Simulation summary

Compound & Symmetry & Method & Result \\
\hline
HfNb2WN4 & Pmm2, orthorhombic & SevenNet-0 (machine-learned potential) & lowest Γ-point phonon frequency excluding acoustic modes (imaginary reported as negative) -47.37 cm-1 \\
MoRe8 & I4/mmm, tetragonal & vdW-DF3-opt2 & density of states N(E) averaged over approximately EF ± 0.2 eV 1.041 states/eV per atom \\
Ca2La2CuAgP4 & Cm & DFT-r2SCAN & volumetric mass density 4.427 g/cc; average nearest-neighbor distance ⟨dNN⟩ 2.707 angstrom; a-axis length 17.14 angstrom; b-axis length 4.270 angstrom; length of lattice vector c 7.415 angstrom; interaxial angle β in the conventional cell 115.5 ° \\
ZrTaSi & P4/nmm, tetragonal & TPSS & calculated band gap Eg 0.00 eV \\